Computed values

Within DFT-PBEsol, the (110) surface of IrPtGe4 (space group I41/amd) (6.3 Å film) is found to have a mean density of states in a window of roughly ±0.2 eV centred on EF of 0.614 states/eV per atom.
A neutral H interstitial in In2NP (space group P3m1) (36-atom cell) was studied in r2SCAN+D3(BJ), where its theoretical E_gap (HOMO-LUMO) equals 0.000 eV.
Within vdW-DF2, a (110)-oriented film of lead oxide PbO2 (about 9 Å thick) is found to have an electron affinity of 7.00 eV.
Within hybrid DFT (HSE06), a (100)-oriented film of CaPdBi intermetallic (about 11 Å thick (on the ordered crystal's own axes), with Zn for the outermost Bi) is found to have a work function φ of 3.30 eV.
the (0 1 0) GeSi2Sn3 surface (space group Cm) (6.4 Å film, hydrogen-capped) was studied in hybrid DFT (HSE06) (remark: doubtful: it includes the strain energy of another functional's geometry), where its E_surf with the bulk solid and H2 molecules as reference states equals 0.243 J m-2.
Within r2SCAN+rVV10, a neutral Ni_Pd center in Pd2NiZn intermetallic (space group Fm-3m) (32-atom cell) (remark: doubtful: the cells may be in different spin or electronic states, so their differences needn't come from the stated change) is found to have a mean density of states in a window of roughly ±0.4 eV centred on EF of 0.645 states/eV per atom, a near-EF spin polarization of -63.72 %, a total spin moment ms of the cell of 7.784 μB and a maximum site-projected spin moment of 0.942 μB.
ClCs2CuI5Mn (space group Fmm2) was studied in TM, where its theoretical bandgap equals 0.43 eV.
A (0 0 1) slab of yttrium silver selenide YAgSe2 (space group P-42_1m) (8.6 Å film) was studied in TASK, where its VBM depth below vacuum equals 5.66 eV.
Within r2SCAN+SOC, Sr3Rh2Zn intermetallic (space group R-3c) is found to have a mean density of states in a window of roughly ±0.4 eV centred on EF of 0.437 states/eV per atom.
Within DFT (r2SCAN), BaCu2InS2Se2 (space group Fmm2) is found to have a mean density of states in a window of roughly ±0.4 eV centred on EF of 0.336 states/eV per atom and a mixing enthalpy with respect to I-42m BaCu2InS4 and I-42m BaCu2InSe4 of 11.78 meV/atom.
Mo2SeTe3 (space group P2/m) was studied in rVV10, where its ΔHf equals -0.27 eV/atom.
Within hybrid DFT (HSE06), a Cd_Co center in cubic Laves phase Co2Ti (1 in 16) (remark: doubtful) is found to have a total spin moment ms of the cell of 13.26 μB and a maximum site-projected spin moment of 1.729 μB.
A neutral V_Mo center (site 2 of 3) in Mo3Rh5 intermetallic (space group Amm2) (32-atom cell, Mo-rich) was studied in DFT (r2SCAN), where its formation energy E_f equals 2.02 eV.
A (0 0 1) slab of rubidium telluride Rb2Te5 (space group C2/m) (5.1 Å film) was studied in DFT-PBEsol, where its electron affinity equals 2.41 eV.
A (1 0 0) slab of rubidium palladium hydride Rb2PdH4 (space group P4_2/mnm) (14.5 Å film) was studied in DFT-PBEsol, where its surface energy equals 0.20 J m-2.
Within vdW-DF-cx, the (100) surface of LaCoBC (space group P4/nmm) (9.3 Å film) (remark: doubtful: it includes the strain energy of another functional's geometry) is found to have a surface energy of 1.87 J m-2.